Compound, Space group, System, Theory, Remark, Isotropic component of the germanium-73 hyperfine tensor [MHz], b(⁷³Ge) (hyperfine tensor with A∥ = a + 2b) [MHz]
germanium-I, -, "substitutional Hg (Hg(Ge)), at the measured lattice, charge 0, spin 1, about C3v symmetry, nucleus: Ge with 4 Ge at 2.44 to 2.46 Å, 4.01 Å from the atom with the most spin, mean of 6 alike", DD-PBE0 on HSE06 geometries, the ground state is unsure; probably depends on the cell's size; sensitive to the k-mesh; the isotropic part lacks core polarization, -0.63, -0.88
hexagonal germanium dioxide, -, "Hf–P complex (Hf(Ge)–P(Ge)), charge 0, spin 1/2, about C1 symmetry, nucleus: Ge with 4 O at 1.73 to 1.75 Å, 3.2 Å from the atom with the most spin", PBEsol on HSE06 geometries, this charge is never the stable one; the isotropic part lacks core polarization, -42.1, -1.04
zinc-blende Si0.5Ge0.5, F-43m, "Re incorporated on the Si sublattice (Re(Si)), an ordered alloy, charge +1, spin 1, about Td symmetry, nucleus: Ge with 3 Si at 2.41 Å and 1 Re at 2.46 Å, 2.46 Å from the atom with the most spin, mean of 4 alike", DFT-HSE06, a mean over unlike nuclei or directions; the isotropic part lacks core polarization, 12.6, 1.15
alpha-gallium nitride, -, "Cd–Ge complex (Cd(Ga)–Ge(Ga)), charge +1, spin 1/2, about C1 symmetry, nucleus: Ge with 4 N at 1.83 to 1.89 Å, part of the defect, 3.92 Å from the atom with the most spin", DFT-HSE06, the isotropic part lacks core polarization, 0.84, -0.03